Computed values

Crystal; Symmetry; Case; Functional; Result
LiBTe₂; No. 122; (110) surface plane; r²SCAN; ionization energy 5.19 eV
Sc4C3; I-43d; -; r²SCAN; lattice thermal conductivity along c at 300 K by the Boltzmann equation in r2SCAN 10.60 W/(m K)
CaTa2O6; P42/mnm; -; r²SCAN; "shear modulus 82 GPa; Young's modulus 215 GPa"
Li₃ScTi₄Co₂Ni₃Ge₅; No. 1; -; r²SCAN+rVV10; formation energy -0.62 eV/atom
HgZnAsBr; No. 33; -; r²SCAN; computed least direct gap 2.37 eV
Cs₂Pd₃Te₄; No. 69; -; HSE06; formation energy -0.85 eV/atom
KInSb₄; No. 43; -; r²SCAN+rVV10; "density 5.25 g/cm³; energy above competing phases 72 meV/atom; cohesive energy 2.68 eV/atom"
Cu₃Se₄; No. 38; -; r²SCAN+rVV10; net magnetic moment 0.00 μB/atom
Ba₄SrGe₂N₆; No. 9; gap: HSE06, wavelength: 193, period: 100, width: 30, height: 150; r²SCAN with the gap of HSE06, with independent particles; "film's refractive index n at 193 nm 2.22; film's extinction coefficient k at 193 nm 1.25"
Pb(IO3)2; P21; -; r²SCAN+rVV10; net magnetic moment 0.00 μB/atom
Ba₄Al₈O₁₅; No. 182; -; r²SCANh; net magnetic moment 0.00 μB/atom
Sn(NH₃)BrCl; No. 8; -; HSE06; computed band gap 3.48 eV